{"compound": "β-Si3N4(0001) with 6.0 NH2 and 6.0 NH per nm²", "system": "C atom (in C8H10O2Ru; bonded to 3 C and Ru; one of 2 alike) of the adsorbed product of the step Ru(dmbd)(CO)3 → Ru(dmbd)(CO)2* + CO (dmbd = 2,3-dimethylbutadiene), coverage 0.67 per nm²", "method": "PBEsol ΔSCF on r2SCAN+rVV10 geometries", "remark": "its lab check passed, but had no case like this; the product may have lower forms", "core-level C 1s binding energy (from the vacuum level of the adsorbate-free surface, calibrated to one measured line) [eV]": 289.09}
{"compound": "bare Ru(0001) surface", "system": "C atom (in C8H20N2Si; bonded to N and 3 C; C-N 1.51 Å, C-C 1.52 to 1.53 Å) of reacted SiH2(NHtBu)2 (split into C8H21N2Si (on Ru) and H (on Ru)), θ = 0.63 nm⁻²", "method": "RPBE ΔSCF on r2SCAN+rVV10 geometries", "remark": "its lab check passed, but had no case like this; other products may be lower", "core-level C 1s binding energy (from the Fermi level, calibrated to one measured line) [eV]": 286.03}
{"compound": "hydroxylated bixbyite Y2O3(111), with 3.1 bridging OH per nm²", "system": "C atom (in C6H6N; bonded to H and 2 C; C-C 1.39 to 1.40 Å) of the adsorbed product of the step OH* + aniline → NHPh* + H2O, coverage 0.52 per nm²", "method": "HSE06 ΔSCF on r2SCAN+rVV10 geometries", "remark": "its lab check passed, but had no case like this; the product may have lower forms", "core-level C 1s binding energy (from the vacuum level of the adsorbate-free surface, calibrated to one measured line) [eV]": 288.41}
{"compound": "pristine monoclinic ZrO2(-111)", "system": "C atom (in C3H9Si; bonded to 3 H and Si; one of 3 alike) of reacted SiHMe3 (split into C3H9Si (on O) and H (on Zr)), θ = 0.75 nm⁻²", "method": "HSE06 ΔSCF on r2SCAN+rVV10 geometries", "remark": "its lab check passed, but had no case like this; other products may be lower", "core-level C 1s binding energy (from the vacuum level of the adsorbate-free surface, calibrated to one measured line) [eV]": 289.29}
{"compound": "α-cristobalite SiO2(101) surface with 4.9 Si-CH3 groups per nm²", "system": "surface C atom (bonded to 3 H, and to O of the adsorbate; 1.4 Å above the adsorbate-free surface's top heavy atom) beside reacted O3 (turned into CH3O3 (with CH3 from the slab, on Si)), θ = 0.61 nm⁻²", "method": "PBEsol ΔSCF on r2SCAN+rVV10 geometries", "remark": "its lab check passed, but had no case like this; other products may be lower", "core-level C 1s binding energy (from the vacuum level of the adsorbate-free surface, calibrated to one measured line) [eV]": 291.61}
{"compound": "TiN(111), with a full layer of O in the places of the next N, and H on one O in three", "system": "C atom (in C6H16N, which has no bond to the surface; bonded to 2 H, N and C; one of 3 alike) of reacted NEt3 (turned into C6H16N (with H from the slab, with no bond to the surface)), coverage 1.08 per nm²", "method": "r2SCAN ΔSCF on r2SCAN+rVV10 geometries", "remark": "its lab check passed, but had no case like this; an idealized termination; other products may be lower; the hole is probably overscreened in this small cell; a charge-transfer final state, so the main line may lie higher", "core-level C 1s binding energy (from the Fermi level, calibrated to one measured line) [eV]": 287.89}
{"compound": "bare W(110) surface", "system": "C atom (bonded to 3 H and Si, and to W of the surface) of intact adsorbed SiMe3(NHSiMe3), θ = 0.88 nm⁻²", "method": "RPBE ΔSCF on r2SCAN+rVV10 geometries", "remark": "its lab check passed, but had no case like this; at best metastable, as a reacted form is lower", "core-level C 1s binding energy (from the Fermi level, calibrated to one measured line) [eV]": 283.98}
{"compound": "gaseous tetrahydrofuran (THF)", "system": "C atom (bonded to 2 H and 2 C; one of 2 alike), isolated molecule", "method": "PBEsol ΔSCF on r2SCAN+rVV10 geometries", "core-level C 1s binding energy (from the vacuum level, calibrated to one measured line) [eV]": 290.89, "core-level C 1s binding-energy shift (relative to C bonded to 4 H in gaseous CH4) [eV]": 0.05}
{"compound": "bare Rh(111) surface", "system": "C atom (in C6H18N3Sn; bonded to 3 H and N; one of 6 alike) of reacted Sn(NMe2)4 (split into C6H18N3Sn (on Rh) and C2H6N (on Rh)), θ = 1.01 nm⁻²", "method": "r2SCAN ΔSCF on r2SCAN+rVV10 geometries", "remark": "its lab check passed, but had no case like this; other products may be lower", "core-level C 1s binding energy (from the Fermi level, calibrated to one measured line) [eV]": 285.19}
{"compound": "amorphous HfO2 film with TiN(001) top and bottom electrodes and 5.2 × 10¹⁴ cm⁻² of extra oxygen", "system": "added C atom (bonded to 1 N at 1.32 Å and 3 Ti at 1.99 to 2.34 Å; in the electrode's outer plane) at interstitial C (in the electrode's outer plane) in a stack", "method": "LAK ΔSCF on r2SCAN geometries", "remark": "atoms' shifts narrowly missed their lab check; one small model of the interface; the stack has a lower, rebuilt form; includes a wider rearrangement of the stack; atoms move off their sites; the oxide's binding energies are probably too high", "core-level C 1s binding energy (from the Fermi level, calibrated to one measured line) [eV]": 283.15}
{"compound": "bare cubic TaN(100), distorted", "system": "C atom (bonded to H, O and 2 C) of intact adsorbed iPrOH, coverage 0.65 per nm²", "method": "r2SCAN ΔSCF on r2SCAN+rVV10 geometries", "remark": "its lab check passed, but had no case like this; the thin slab distorts; the surface is metastable, as it has a lower form; the slab is probably too thin, so it may be 0.4 eV off; the hole is probably overscreened in this small cell", "core-level C 1s binding energy (from the Fermi level, calibrated to one measured line) [eV]": 287.84}
{"compound": "bare Mo(110) surface", "system": "C atom (in C8H24N4Ta; bonded to 3 H and N; one of 8 alike) of the adsorbed product of the step Ta(NMe2)5 → Ta(NMe2)4* + NMe2*, θ = 0.89 nm⁻²", "method": "r2SCAN ΔSCF on r2SCAN+rVV10 geometries", "remark": "its lab check passed, but had no case like this; the product may have lower forms; the hole is probably overscreened in this small cell; a charge-transfer final state, so the main line may lie higher", "core-level C 1s binding energy (from the Fermi level, calibrated to one measured line) [eV]": 286.60}
{"compound": "hydroxylated monoclinic HfO2(-111), with 2.3 terminal OH and 2.3 bridging OH per nm²", "system": "C atom (bonded to 2 O and C, and to O of the surface) of intact adsorbed CF3COOH, coverage 0.76 per nm²", "method": "r2SCAN ΔSCF on r2SCAN+rVV10 geometries", "remark": "its lab check passed, but had no case like this; at best metastable, as a reacted form is lower; a bond of the surface opens", "core-level C 1s binding energy (from the vacuum level of the adsorbate-free surface, calibrated to one measured line) [eV]": 294.50}
{"compound": "Ir(111) with one fcc-bound O atom per four top-layer Ir atoms (2×2 periodicity)", "system": "C atom (in C5MoO5; bonded to O, and to O and Ir of the surface) of reacted Mo(CO)6 (split into C5MoO5 (on Ir and O) and CO (on Ir)), θ = 0.98 nm⁻²", "method": "PBEsol ΔSCF on r2SCAN+rVV10 geometries", "remark": "its lab check passed, but had no case like this; other products may be lower", "core-level C 1s binding energy (from the Fermi level, calibrated to one measured line) [eV]": 286.77}
{"compound": "Cl-terminated Si(100)-(2×1) (one Cl per dimer atom)", "system": "C atom (in C8H24N4Zr; bonded to 3 H and N; one of 8 alike) of reacted Zr(NMe2)4 (split into C6H18ClN3Zr (with Cl from the slab, with no bond to the surface) and C2H6N (on Si)), θ = 0.85 nm⁻²", "method": "PBEsol ΔSCF on r2SCAN+rVV10 geometries", "remark": "its lab check passed, but had no case like this; other products may be lower", "core-level C 1s binding energy (from the vacuum level of the adsorbate-free surface, calibrated to one measured line) [eV]": 290.96}
{"compound": "gaseous bis(hexafluoroacetylacetonato)palladium (Pd(hfac)2)", "system": "C atom (bonded to O and 2 C; one of 4 alike), molecule in isolation", "method": "PBEsol ΔSCF on r2SCAN+rVV10 geometries", "remark": "its lab check passed, but lacked some of these elements", "core-level C 1s binding energy (from the vacuum level, calibrated to one measured line) [eV]": 293.66, "core-level C 1s binding-energy shift (relative to C bonded to 4 H in gaseous CH4) [eV]": 2.82}